Calculated properties

TiTa₂NbC₃ in R3m
functional: HSE
density of states within about 0.4 eV of the Fermi energy: 0.374 states/eV per atom

SrCa₂YSe₄ in P2/m, Ca_Se⁰ (next to 3 Ca, 2 Sr and 1 Y), supercell size: 32 atoms, reference: pure elements
functional: MS0
remark: doubtful: it includes the strain energy of another functional's geometry
defect formation energy: 8.21 eV

hexagonal gadolinium oxide, N_O (6-fold site), 1 in every 18 substituted
functional: GGA-PBEsol
remark: doubtful
lattice parameter a: 3.701 angstrom
unit cell dimension c: 5.845 angstrom
mean dopant-site bond length (CN = 6): 2.584 angstrom
atomic volume change ΔΩ/Ω0: 0.131 %

TiAlBr₂Cl₄ in P1̄
functional: GGA-PBEsol
heat of formation: -1.41 eV atom⁻¹

Ba₃SnCl₂(100) surface in Immm, 9.5 Å thick layer
functional: PET-OMat-S (machine-learned potential)
surface energy σ: 0.36 J m⁻²

Hf₂SnGeO₈ in P2/m, Ge_Hf⁰, periodic cell with 24 atoms
functional: HSE
calculated widest band gap in the vicinity of the Fermi level: 3.366 eV
calculated energy gap between occupied and unoccupied states: 3.366 eV

Mg₃Zn₄O₇ in R3
functional: r²SCAN
lattice parameter a: 8.527 angstrom
unit cell dimension c: 7.889 angstrom

Sn₃GeS₃Se₅ in Pm
functional: GGA-PBEsol
calculated widest band gap in the vicinity of the Fermi level: 0.324 eV
calculated energy gap between occupied and unoccupied states: 0.324 eV

RhPt2CuAl8 in P422, Pd substituting for Pt (next to 8 Al and 2 Cu), 1 in 4
functional: GGA-PBEsol
density of states within about 0.4 eV of the Fermi energy: 0.412 states/eV per atom

Sc₂GaAlN₄ in C2/m
functional: r²SCAN
remark: doubtful
average electron effective mass: 0.46 m_e

Ni₄AgIn in F4̄3m, Fe_Ni, 1 in every 16 substituted
functional: r²SCAN
density of states within about 0.4 eV of the Fermi energy: 0.846 states/eV per atom
spin polarisation in the vicinity of the Fermi level: -39.79 %
total magnetization of the cell: 9.771 μB
highest spin moment of any atom: 3.089 μB

RbMgMnCl₆(100) surface in C2, 13.0 Å thick layer
functional: r2SCAN+rVV10
magnetic moment: 0.44 Bohr magnetons per atom

TiNbMo in P3m1, W_Mo, 1 in every 9 substituted
functional: r²SCAN
lattice parameter a: 4.500 angstrom
unit cell dimension c: 2.855 angstrom
mean dopant-site bond length (CN = 8): 2.773 angstrom
atomic volume change ΔΩ/Ω0: 0.016 %

Ga4AlSb5 in I-4, (100) surface, 9.7 Å film
functional: PET-OMAD-S (machine-learned potential)
surface energy σ: 0.68 J m⁻²

NaAlPb₂O₆ in R3, V_Pb⁰ (site 1 of 2), supercell size: 40 atoms, reference: pure elements
functional: r²SCAN
defect formation energy: 8.14 eV

YInBi₂, (110) film, ~9 Å thick, outermost Y replaced by Lu
functional: MS0
remark: doubtful
density of states within about 0.2 eV of the Fermi energy: 0.483 states/eV per atom

YPdAuAg in I-4m2
functional: optB88-vdW
density of states within about 0.4 eV of the Fermi energy: 0.444 states/eV per atom

Zr₃Nb₂Sn₃ in P6₃/mcm, V_Sn⁰, periodic cell with 32 atoms
functional: r²SCAN
avg. 1NN radial relaxation around the defect (+ outward, − inward): -0.114 angstrom
largest displacement magnitude among host-lattice atoms: 0.684 angstrom

Zr₃PtN(110) surface in Cmcm, 12.8 Å thick layer
functional: GGA-PBEsol
density of states within about 0.2 eV of the Fermi energy: 0.672 states/eV per atom

La₂Ir₂Pt₄Zn in C2/m
functional: HSE
remark: doubtful: it includes the strain energy of another functional's geometry
heat of formation: -0.74 eV atom⁻¹

FePd₅(010) surface in Cmmm, 22.9 Å thick layer
functional: HSE
magnetic moment: 0.89 Bohr magnetons per atom

LuCd, (110) film, ~13 Å thick, outermost Cd replaced by Pd
functional: HISS+SOC
density of states within about 0.2 eV of the Fermi energy: 0.465 states/eV per atom

PtCoO₂ in R3̄m, Cd_Co, 1 in every 7 substituted
functional: HSE
remark: doubtful: it includes the strain energy of another functional's geometry
energy of substitution: 3.47 eV

KOsOBr₄, Na_K in a sheet, 1 in every 4 substituted
functional: r²SCAN
remark: doubtful: the cells may be in different spin or electronic states, so their differences needn't come from the stated change
total magnetization of the cell: 2.764 μB

CdInSbSe in R3m
functional: PET-OMat-S (machine-learned potential)
elastic modulus C44: 14.22 GPa
VRH Poisson's ratio: 0.306
speed of sound (longitudinal, polycrystalline): 3.351 km/s
transverse elastic wave velocity in the polycrystal: 1.773 km/s
Debye temperature (elastic): 183.2 K

Sr2OBr2 in Ibam, P substituting for O, 1 in 6
functional: mTASK
remark: doubtful: differences from other cells or methods may come from unequal k-meshes, smearings or other settings
highest spin moment of any atom: 0.355 μB

Cd₃HgZn₃S₇ in R3m
functional: LDA
calculated widest band gap in the vicinity of the Fermi level: 0.630 eV
calculated energy gap between occupied and unoccupied states: 0.630 eV

RuZnO₄(001) surface in P2/c, 10.0 Å thick layer
functional: optPBE-vdW
remark: doubtful: it includes the strain energy of another functional's geometry
surface energy σ: 1.05 J m⁻²

NbRu₅Al₄(110) surface in P4/mmm, 6.4 Å thick layer
functional: HSEsol+SOC
remark: doubtful: it includes the strain energy of another functional's geometry
surface energy σ: 2.78 J m⁻²

Ba₂LaFeO₆ in Fm3̄m
functional: WC
remark: not the ground state
highest spin moment of any atom: 2.385 μB

Ni in Fm-3m, (110) surface, 6.1 Å film
functional: MACE-MPA-0 (machine-learned potential)
surface energy σ: 3.04 J m⁻²
experiment: Ni (Fm-3m): mean surface energy 1.82 J/m²

TaNb2Al9 in C2/m, (100) surface, 4.3 Å film
functional: r²SCAN
average nearest-neighbour interatomic distance: 2.655 angstrom
distance between the top and bottom atomic planes of the slab: 2.946 angstrom
shortest interatomic distance d_min: 2.609 angstrom